compound  case  theory  remark  result
amorphous In-Ga-Zn-O (In:Ga:Zn = 1:1:2)  O atom (bonded to 1 In and 2 Zn; 2.64 Å from the defect) at interstitial H (charge -1; as H on metal; nearest metals Ga at 1.7 Å, In at 1.9 Å, Zn at 2.8 Å, Zn at 2.9 Å and Zn at 3.2 Å)  r2SCAN  such values missed their lab check; a learned potential made the glass; usually not the lowest form at this charge  oxygen-17 quadrupolar coupling C_Q 4.13 MHz; electric field gradient asymmetry parameter 0.28
a-In-Ga-O (cation ratio In:Ga = 3:1)  O atom (bonded to 3 In and 1 Ga; 3.43 Å from the defect) at interstitial H (charge -1; as a hydroxyl; nearest metals In at 2.5 Å, In at 2.5 Å, In at 2.8 Å, In at 3.0 Å and In at 3.3 Å)  LAK on r²SCAN geometries  such values missed their lab check; a learned potential made the glass; it may ionize in a larger cell; metals trap two of the electrons, and in HSE06 such forms are almost never as stable as charge +1; includes a lasting rearrangement of the glass  oxygen-17 quadrupolar coupling C_Q -2.99 MHz
a-Ga-Zn-O (cation ratio Ga:Zn = 1:1)  O atom (bonded to 2 Ga and 1 Zn; 2.98 Å from the defect) at an O vacancy holding one H (charge +1; as H on metal; the missing O was bonded to 1 Ga and 2 Zn; nearest metals Zn at 1.6 Å, Zn at 1.9 Å, Ga at 2.8 Å, Ga at 3.2 Å and Ga at 3.4 Å)  LAK on r²SCAN geometries  such values missed their lab check; a learned potential made the glass; includes a lasting rearrangement of the glass  oxygen-17 quadrupolar coupling C_Q -3.73 MHz
amorphous In-Ga-Zn-O (In:Ga:Zn = 2:1:1)  O atom (bonded to 1 In and 2 Ga at 1.81 to 2.20 Å), sample 8, generated by quenching, no defect introduced  r2SCAN  such values missed their lab check; a learned potential made the glass  oxygen-17 quadrupolar coupling C_Q -4.62 MHz; electric field gradient asymmetry parameter 0.41
a-In-Zn-O (cation ratio In:Zn = 2:1)  O atom (bonded to 3 In; to 4 In without the defect; 2.30 Å from the defect) at an O vacancy (charge +2; the missing O was bonded to 3 In; nearest metals In at 2.1 Å, In at 2.5 Å, In at 2.8 Å, Zn at 3.0 Å and Zn at 3.3 Å)  LAK on r²SCAN geometries  such values missed their lab check; a learned potential made the glass; includes a lasting rearrangement of the glass  oxygen-17 quadrupolar coupling C_Q 3.10 MHz
amorphous In-Ga-Zn-O (In:Ga:Zn = 1:4:1)  O atom (bonded to 1 In and 2 Ga; 3.72 Å from the defect) at an O vacancy holding one H (charge +1; as H on metal; the missing O was bonded to 1 In and 3 Ga; nearest metals Ga at 1.9 Å, Ga at 2.1 Å, Ga at 2.5 Å, In at 2.5 Å and Ga at 3.2 Å)  HSE06 on r²SCAN geometries  such values missed their lab check; a learned potential made the glass; the sign means little, as η is near 1  oxygen-17 quadrupolar coupling C_Q -6.19 MHz
a-Ga-Zn-O (cation ratio Ga:Zn = 5:1)  O atom (bonded to 3 Ga; 2.59 Å from the defect) at interstitial H (charge -1; as H on metal; nearest metals Ga at 1.6 Å, Ga at 1.7 Å, Ga at 2.8 Å, Ga at 3.0 Å and Ga at 3.1 Å)  LAK on r²SCAN geometries  such values missed their lab check; a learned potential made the glass; usually not the lowest form at this charge  oxygen-17 quadrupolar coupling C_Q 4.35 MHz
amorphous In-Ga-Zn oxide (In:Ga:Zn = 3:2:1)  O atom (bonded to 2 In, 1 Ga and 1 Zn; 2.73 Å from the defect) at interstitial H (charge +1; as a hydroxyl; nearest metals In at 2.5 Å, Zn at 2.5 Å, Zn at 2.8 Å, In at 2.9 Å and In at 3.0 Å)  r2SCAN  such values missed their lab check; a learned potential made the glass  oxygen-17 quadrupolar coupling C_Q 2.61 MHz; electric field gradient asymmetry parameter 0.79
a-Ga-Zn-O (cation ratio Ga:Zn = 1:5)  O atom (bonded to 1 Ga and 2 Zn; 3.04 Å from the defect) at an O vacancy (charge +2; the missing O was bonded to 1 Ga and 3 Zn; nearest metals Zn at 2.3 Å, Zn at 2.4 Å, Zn at 2.5 Å, Ga at 3.1 Å and Zn at 3.4 Å)  HSE06 on r²SCAN geometries  such values missed their lab check; a learned potential made the glass; includes a lasting rearrangement of the glass  oxygen-17 quadrupolar coupling C_Q -5.07 MHz
amorphous In-Ga-Zn-O (In:Ga:Zn = 2:1:3)  O atom (bonded to 2 In, 1 Ga and 1 Zn; 3.65 Å from the defect) at interstitial H (charge +1; as a hydroxyl; nearest metals In at 2.5 Å, In at 2.7 Å, In at 2.8 Å, Zn at 2.9 Å and Zn at 3.1 Å)  LAK on r²SCAN geometries  such values missed their lab check; a learned potential made the glass  oxygen-17 quadrupolar coupling C_Q 1.28 MHz
non-crystalline Ga2O3  O atom (bonded to 3 Ga; 3.26 Å from the defect) at an O vacancy (charge +2; the missing O was bonded to 3 Ga; nearest metals Ga at 2.4 Å, Ga at 2.7 Å, Ga at 2.8 Å, Ga at 3.0 Å and Ga at 3.0 Å)  LAK on r²SCAN geometries  such values missed their lab check; a learned potential made the glass  oxygen-17 quadrupolar coupling C_Q 3.62 MHz
amorphous In-Ga-Zn-O (In:Ga:Zn = 5:1:6)  O atom (bonded to 1 In, 1 Ga and 1 Zn; 2.89 Å from the defect) (the higher in coupling of 2 such) at an O vacancy (charge 0; the missing O was bonded to 4 Zn; nearest metals Zn at 1.6 Å, Zn at 1.6 Å, Zn at 1.7 Å, Zn at 2.1 Å and Ga at 3.5 Å)  HSE06 on r²SCAN geometries  such values missed their lab check; a learned potential made the glass  oxygen-17 quadrupolar coupling C_Q 5.30 MHz